DFT results

Compound  Symmetry  Functional  Remark  Formation energy referenced to the P3m1 phases of MgCd₂Se₃ and MgZn₂Se₃ [meV/atom]
Mg₃Zn₄Cd₂Se₉  No. 8  LDA  doubtful: it includes the strain energy of another functional's geometry  -0.840